[HSE06 on r2SCAN geometries] amorphous InZnO_x (In/Zn = 1/5), In atom (bonded to 5 O; 3.51 Å from the defect) at an O vacancy (charge +2; the missing O was bonded to 2 In and 2 Zn; nearest metals In at 2.4 Å, In at 2.5 Å, Zn at 2.6 Å, Zn at 2.6 Å and Zn at 3.4 Å) (remark: such values missed their lab check, which had only other elements; a learned potential made the glass): C_Q(¹¹⁵In) = 260 MHz
[DFT-r2SCAN] InGaZnO₄ in a low-density amorphous state at 4.75 g/cm³, O atom (bonded to 1 In, 1 Ga and 1 Zn; 3.39 Å from the defect) at an O vacancy with one H 4.1 Å away (charge +1; as H on metal; the missing O was bonded to 2 Ga and 1 Zn; the metals nearest to the vacant site are Zn at 2.0 Å, Ga at 2.5 Å, Ga at 3.3 Å, In at 3.6 Å and In at 3.7 Å) (remark: not checked against measurements; a learned potential made the glass; includes a lasting rearrangement of the glass; without the cell's charged background, about 0.2 eV higher per unit of positive charge; with the core hole its sign may differ): initial-state contribution to the O 1s binding energy shift from the average over O atoms in the defect-free film = -0.21 eV, O 1s BE shift (initial state only, same atom, defective minus pristine) = -0.36 eV
[DFT-r2SCAN] amorphous GaZnO_x (Ga/Zn = 2/1), O vacancy holding one H (charge 0; as H on metal; the missing O was bonded to 2 Ga and 2 Zn; nearest metals Zn at 1.9 Å, Ga at 2.0 Å, Zn at 2.4 Å, Ga at 2.4 Å and Zn at 3.4 Å) (remark: not checked against measurements; a learned potential made the glass; it may ionize in a larger cell; this form is never the stable one in HSE06): RMS field spread σ_B of the whole In, Ga and H EPR hyperfine pattern about its center of gravity = 114.7 mT, square root of the second central moment of the full EPR spectrum due to In, Ga and H hyperfine interactions without the nucleus contributing most = 11.2 mT, spin-density participation ratio normalised to a cell of about 170 atoms = 0.038
[DFT-r2SCAN] Zr at the Mo/TaN coincidence phase boundary, (110) plane of Mo against the Ta-terminated (0001) plane of WC-type TaN, 1.05 nm² of interface per solute atom, surface cell ratio 15:14, relative rotation 0.4°, residual TaN strain 1.4% / -0.7% (remark: this method missed its lab check; an idealized interface, with no sites tried inside the TaN; the host has moments that may be an artifact): change in ideal work of separation per segregant atom, Rice-Wang thermodynamic model, segregant on the TaN fracture surface (negative if embrittling) = -0.36 eV, change in ideal work of separation per unit area on solute segregation, solute remaining on the TaN surface = -0.05 J m⁻²